Simulation summary

| Formula | Case | Theory | Remark | Result |
|---|---|---|---|---|
| Ce-doped polar orthorhombic HfO2 (Pca2₁) with Ce on 6.25% of cation sites | biaxially strained (-2%) (001) film, single Hf30Ce2O64 SQS, coherent polarization reversal, O-crossing path through Pbcm (cation planes traversed) | HSE06 on r2SCAN+rVV10 geometries | not checked against measurements | energy barrier to polarisation reversal, ΔEb 160.4 meV per formula unit |
| HfO2:(Al,Ta) in the polar Pca2₁ phase, on 12.5% and 12.5% of cation sites respectively | unstressed, one Hf24Al4Ta4O64 SQS, +P to −P along the lowest unconstrained path located, 32 f.u. switched | LDA | not checked against measurements; the path passes a structure below both polar states | energy barrier to polarisation reversal, ΔEb 23.9 meV per formula unit |
| Si-doped polar orthorhombic ZrO2 (Pca2₁) with Si on 6.25% of cation sites | (111) layer under equibiaxial strain of 0%, one Zr30Si2O64 special quasi-random cell, domain-wall-free switching with interchange of spacer and polar sublayers | HSE06 on r2SCAN+rVV10 geometries | not checked against measurements | energy barrier to polarisation reversal, ΔEb 15.2 meV per formula unit |
| wurtzite Al0.75Sc0.25N with Mg on 6.25% of the cation sites and compensating vacancies on 2.08% of the N sites | stress-free, one quasi-random Al33Sc12Mg3N47 cell, lowest unconstrained path found for polarization reversal in 48 formula units | r²SCAN | not checked against measurements | energy barrier to polarisation reversal, ΔEb 63.9 meV per formula unit |
| polar Pca2₁ ZrO2 with cation-site Y and anion-site F fractions of 12.5% and 6.25% respectively | unstressed, one Zr28Y4O60F4 SQS, +P to −P along the lowest unconstrained path located, 32 f.u. switched | r2SCAN+rVV10 | not checked against measurements | energy barrier to polarisation reversal, ΔEb 42.2 meV per formula unit |
| Mg-doped wurtzite GaN with 12.5% cation substitution and compensating N vacancies on 4.17% of N sites | unstressed, one Ga42Mg6N46 SQS, +P to −P along the lowest unconstrained path located, 48 f.u. switched | r²SCAN | not checked against measurements | energy barrier to polarisation reversal, ΔEb 88.5 meV per formula unit |
| wz-AlN with a cation-site La concentration of 8.33% | (0001) film, 0% biaxial strain, one Al44La4N48 SQS, lowest-barrier unconstrained switching path found, 48 f.u. | r2SCAN+rVV10 | not checked against measurements | energy barrier to polarisation reversal, ΔEb 58.6 meV per formula unit |
| wz-Zn0.67Mg0.33O with a cation-site Sr concentration of 8.33% | unstressed, one Zn28Mg16Sr4O48 SQS, +P to −P along the lowest unconstrained path located, 48 f.u. switched | LDA | not checked against measurements | energy barrier to polarisation reversal, ΔEb 49.1 meV per formula unit |
| polar orthorhombic (Pca21) HfO2 with Ba on 3.12% of the cation sites and compensating vacancies on 1.56% of the O sites | (111) film at +2% biaxial strain, one quasi-random Hf31BaO63 cell, uniform polarization reversal through the tetragonal structure | r2SCAN+rVV10 | not checked against measurements; the tetragonal structure is no minimum here, so the path may pass by others | energy barrier to polarisation reversal, ΔEb 59.3 meV per formula unit; total energy change on polarization reversal with the dopant configuration frozen 36.6 meV per formula unit; half the switched polarization along c 42.8 μC cm⁻²; Ps (⊥ film plane) 24.3 μC cm⁻² |
| Ti-doped polar orthorhombic ZrO2 (Pca2₁) with Ti on 6.25% of cation sites | biaxially strained (+1%) (111) film, single Zr30Ti2O64 SQS, coherent polarization reversal, O-crossing path through Pbcm (cation planes traversed) | LDA | not checked against measurements | energy barrier to polarisation reversal, ΔEb 132.1 meV per formula unit; total energy change on polarization reversal with the dopant configuration frozen 1.9 meV per formula unit; half the switched polarization along c 68.7 μC cm⁻² |
| Sn-doped polar orthorhombic HfO2 (Pca2₁) with Sn on 12.5% of cation sites | zero stress, single Hf28Sn4O64 SQS, homogeneous polarization switching via Pbcm, O ions crossing the cation planes | LDA | not checked against measurements | energy barrier to polarisation reversal, ΔEb 161.4 meV per formula unit; total energy change on polarization reversal with the dopant configuration frozen 0.2 meV per formula unit; half the switched polarization along c 70.0 μC cm⁻² |
| polar orthorhombic (Pca21) ZrO2 with Ge on 6.25% of the cation sites | (001) film at -2% biaxial strain, one quasi-random Zr30Ge2O64 cell, uniform polarization reversal through the tetragonal structure | r2SCAN+rVV10 | not checked against measurements | energy barrier to polarisation reversal, ΔEb 27.5 meV per formula unit; total energy change on polarization reversal with the dopant configuration frozen 10.3 meV per formula unit; half the switched polarization along c 51.7 μC cm⁻² |